Simulation summary

| compound | space group | theory | ΔEf [eV atom⁻¹] |
|---|---|---|---|
| Sc3Y2GaN6 | P-6m2, #187 | PET-MAD-S 1.6+D3(BJ) (machine-learned potential) | -1.71 |
| TaZrMo4 | F-43m | MACE-MPA-0 (machine-learned potential) | -0.06 |